Simulation summary

HSE06 predicts that a Si atom (bonded to 1 S at 2.13 Å and 3 Si at 2.31 to 2.34 Å; bonded to the added S; 1.3 Å into the Si from the interface) at a Si dangling bond (backed by three Si, a model of the Pb1 centre) with added SH (charge 0; 0.4 Å into the Si from the interface) in a stack of Si<sub>4</sub>O<sub>5</sub>N<sub>2</sub>/Si(001) (remark: one small model of the interface) has an intrinsic-atomic-orbital (IAO) charge of Si (ground state) of 0.09 e. r²SCAN+rVV10 gives the reaction Si-O + CH3OH → Si-OCH3 + H-O of one molecule with one Si-O bond in organosilicate glass (SiCOH) with CH2 as a quarter of its bridges (modelled as Si32C16O48H32) (at one 1.64 Å bond picked for a low product, with the attacked Si bonded to 3 O and 1 C, and the leaving O to 2 Si at an angle of 135° to the bond, before the molecule comes) (remark: the glass is a bond-switching model) a Bader charge of the attacked Si of 3.15 e and a Bader charge of the leaving O of -1.64 e. PBE0-D3(BJ)//ωB97X-D3(BJ) predicts that the pre-reactive complex for the protonolysis reaction TaH<sub>3</sub>F<sub>2</sub> + H<sub>2</sub> → TaH<sub>4</sub>F + HF in the gas phase (calculated as a singlet) (remark: not checked against measurements) has an enthalpy at 298 K relative to the separated reactants of -4.9 kJ/mol. harmonic transition-state theory on r²SCAN+rVV10//rev-vdW-DF2 predicts that MoOCl<sub>3</sub>(a) → MoOCl<sub>2</sub>(a) + Cl(a) on the Mo(110) surface with a preadsorbed aluminum density of 14.3 atoms/nm² (slab area 1.12 × 10⁻¹⁴ cm² per cell) (remark: the same calculation in rev-vdW-DF2 missed its lab check on clean surfaces' barriers; may be too fast, as any rise to the separated fragments isn't counted) has a log10 of the reaction probability per collision from the gas (300 °C) of 0.0. HSE06 predicts that F substituting for O complexed with F substituting for O (F<sub>O</sub>–F<sub>O</sub>) in tetragonal ZrSiO<sub>4</sub> in #141 (charge +1, spin 1/2, about C2 symmetry, nucleus: O with 1 Si at 1.63 Å and 2 Zr at 2.16 to 2.24 Å, 2.24 Å from the atom with the most spin, mean of 2 alike) (remark: this charge is never the stable one) has a principal ¹⁷O hyperfine value (smallest in size) of 0.10 MHz, a principal ¹⁷O hyperfine value (middle in size) of 2.07 MHz, a principal ¹⁷O hyperfine value (largest in size) of 2.22 MHz and a core-polarization part of the isotropic ¹⁷O hyperfine coupling of -0.07 MHz. rev-vdW-DF2 predicts that Ir(CH<sub>2</sub>CH) on the (100) surface of iridium has a shortest bond from adsorbate Ir to surface Ir of 2.51 Å, a shortest bond from adsorbate C to surface Ir of 2.05 Å, a longest Ir-C bond length within the adsorbate of 2.17 Å, a longest C-H bond length within the adsorbate of 1.10 Å and a C-C bond length within the adsorbate of 1.42 Å. r²SCAN+rVV10 gives wurtzite ZnO containing 8.33 at.% calcium relative to total cations (film orientation (0001), -1% biaxial strain, single quasi-random Zn<sub>44</sub>Ca<sub>4</sub>O<sub>48</sub> supercell, lowest unconstrained path located for switching 48 formula units) a volume per cation site (at the transition state) of 24.44 Å³, a c/a ratio (at the transition state) of 1.662 and a computed band gap (at the transition state) of 1.41 eV. harmonic transition-state theory on RPBE//rev-vdW-DF2 predicts that the reaction Si3H8* → SiH3SiH2* + SiH3* on Si-terminated IrSi(011) (axes b < a < c) precovered with 5.1 F per nm² (slab area 1.57 × 10⁻¹⁴ cm² per cell) (remark: the surface itself rearranges; any barrier to entering the layer is left out; only an estimate, as no saddle converged; further bonds break past the saddle) has a log10 of the reaction probability per collision from the gas (300 °C, if the layer doesn't block it) of -13.7. HSE06 (partly with r²SCAN force constants) + T-matrix gives O on P's site in zinc-blende GaP in F-43m (charge +1) (remark: not checked against measurements; the defect's scattering is probably a little low; a charged defect's resonance can depend on the cell's size) a lowest resonant phonon-scattering frequency (sharp or broad, from the scattering phase shifts) of 2.1 THz. optB88-vdW//rev-vdW-DF2 gives Al(CH3)2Cl adsorbed on Al-terminated θ-CuAl2(001) precovered with 2.2 dmap per nm² (1.83 nm² cell, dmap: 1-dimethylamino-2-propoxide) (remark: the same calculation in rev-vdW-DF2 missed its lab check on clean surfaces; the surface itself rearranges) an adsorption energy (negative if bound) of -1.49 eV. binary-encounter-Bethe (BEB) theory on G0W0 levels//ωB97X-D3(BJ) predicts that gaseous ZrCl3I (name: trichloroiodozirconium) (remark: not checked against measurements) has a total electron-impact ionization cross section at 12 eV of 0.578 Å², a total electron-impact ionization cross section at 15 eV of 3.55 Å², a total electron-impact ionization cross section at 20 eV of 8.60 Å², a total electron-impact ionization cross section at 30 eV of 14.7 Å², a total electron-impact ionization cross section at 50 eV of 18.9 Å² and a total electron-impact ionization cross section at 70 eV of 19.4 Å². HSE06 gives Rh substituting for Ti (Rh<sub>Ti</sub>) in tetragonal TiSrO<sub>3</sub> (charge +1, spin 1, about C1 symmetry, nucleus: O with 1 Rh at 1.86 Å, 1 Ti at 2.14 Å and 2 Sr at 2.68 to 2.75 Å, 1.86 Å from the atom with the most spin) (remark: some of the distortion may be the host's own) a principal ¹⁷O hyperfine value (smallest in size) of 14.1 MHz, a principal ¹⁷O hyperfine value (middle in size) of -24.2 MHz, a principal ¹⁷O hyperfine value (largest in size) of -24.8 MHz and a core-polarization part of the isotropic ¹⁷O hyperfine coupling of 21.2 MHz. HSE06 on r²SCAN geometries predicts that an O atom (bonded to 3 In and 1 Zn; 2.69 Å from the defect) at an O vacancy holding one H (charge +1; as H on metal; the missing O was bonded to 4 In; nearest metals In at 2.0 Å, In at 2.4 Å, In at 2.4 Å, In at 2.9 Å and In at 3.4 Å) in amorphous ternary oxide containing indium and zinc in a mole ratio of 5 to 1 (remark: such values missed their lab check; a learned potential made the glass; the sign means little, as η is near 1) has a quadrupole coupling C_Q of ¹⁷O of -2.76 MHz. HSE06 predicts that N substituting for O complexed with Mg substituting for In (N<sub>O</sub>–Mg<sub>In</sub>) in bixbyite In<sub>2</sub>O<sub>3</sub> (charge +2, spin 1, on the In site with 6 O at a mean 2.19 Å, about C1 symmetry, nucleus: In with 5 O at 2.10 to 2.17 Å, 3.47 Å from the atom with the most spin) (remark: the isotropic part lacks core polarization) has a principal ¹¹⁵In hyperfine value (smallest in size) of 1.75 MHz, a principal ¹¹⁵In hyperfine value (middle in size) of 2.25 MHz and a principal ¹¹⁵In hyperfine value (largest in size) of 7.84 MHz. transition-state theory on r²SCAN+rVV10 gives the etch step (*O)3SiF + H2O(g) → (*O)2SiF(OH) + *OH (H2O breaking the Si-O back bond) on amorphous SiO<sub>2</sub> terminated with free OH groups at 1.4 per nm² (reacting Si: initial d(Si-F) = 1.58 Å, d(Si-O) = 1.63, 1.63, 1.65 Å, 1.65 Å bond broken, 1.45 nm² supercell) (remark: this method missed its lab check on barriers; a higher saddle may lie on the way; one patch of a glass that a learned potential made; one site of one small amorphous model; the barrier may be largely the molecule's release from another site; the surface is metastable, as it has a lower form) a log10 of the rate of crossing the barrier in s⁻¹ (from the gas at 1 Torr, per free site, 250 °C) of -2.6, a log10 of the rate of crossing the barrier in s⁻¹ (from the gas at 1 Torr, per free site, 600 °C) of -0.9, a log10 of the rate constant of crossing the barrier in s⁻¹ (from the adsorbed state, 25 °C) of -9.2, a log10 of the rate constant of crossing the barrier in s⁻¹ (from the adsorbed state, 250 °C) of 0.2 and a log10 of the rate constant of crossing the barrier in s⁻¹ (from the adsorbed state, 600 °C) of 5.1. PBEsol gives a single Pb atom adsorbed on graphene (remark: the same calculation in r2SCAN+rVV10 missed its lab check on metal adatoms) an adsorption energy from the free atom (negative if bound) of -0.425 eV.